Simulation summary

Formula, Case, Theory, Remark, Chromium-53 nuclear quadrupole coupling constant (NQCC) [MHz]
cubic BN, "Cr_B defect, charge 0, spin 3/2, about C2v symmetry, nucleus: Cr with 4 N at 1.81 to 1.82 Å, part of the defect and with the most spin", r2SCAN on HSE06 geometries, not checked against measurements, 46.3